hexagonal RbScO<sub>2</sub> (P6<sub>3</sub>/mmc), gap: G0W0
functional: G₀W₀@r2SCAN
minimum vertical gap from one-shot GW before the excitonic correction: 6.45 eV

cubic Zr<sub>2</sub>CoNi (Fm-3m)
functional: r2SCAN meta-GGA
largest atomic magnetic moment: 1.49 μB
saturation magnetisation μ_0M_s: 0.03 T
magnitude of the spin polarisation P at the Fermi energy: 4 %
energy by which FM order is favored over the best competing order: 5 meV per magnetic atom

monoclinic Li<sub>2</sub>MnSnSe<sub>4</sub> (Pc)
functional: HSE06 hybrid DFT
calculated smallest direct band-gap energy E<sub>g</sub>,dir: 2.58 eV
calculated band gap including spin-orbit coupling: 2.52 eV
experiment: Li2MnSnSe4 (orthorhombic): band gap = 2.03 eV

cubic ordered Hg<sub>0.75</sub>Cd<sub>0.25</sub>Te (P-43m)
functional: r2SCAN+rVV10, harmonic
r2SCAN+vdW rms vibrational amplitude of Te per Cartesian direction at 298 K: 0.1499 Å